DFT results

aqueous [NbOF2(OH)3]²⁻, octahedral, singlet by ωB97M-V/SMD//B3LYP-D4 with no outer waters → WBI_min(Nb–F) 0.35, Nb–F Wiberg bond index (highest value) 0.50, Nb–oxo Wiberg bond index 1.68, lowest Nb–OH WBI 0.67, max. WBI(Nb–OH) 0.69